monoclinic HfO₂, nitrogen–titanium defect pair (N_O–Ti_Hf), charge +2, spin 1/2, on the O site with 3 Hf at a mean 2.08 Å, about C1 symmetry, nucleus: O with 3 Hf at 2.04 to 2.12 Å, 2.8 Å from the atom with the most spin by PBEsol on HSE06 geometries -> ¹⁷O hyperfine coupling (Axx + Ayy + Azz)/3 -5.12 MHz, ¹⁷O dipolar hyperfine coupling T (A∥ = a_iso + 2T) -3.91 MHz, ¹⁷O quadrupolar coupling constant CQ -0.72 MHz, ∫(ρ↑ − ρ↓) dV over the atom's Voronoi cell 0.024 electrons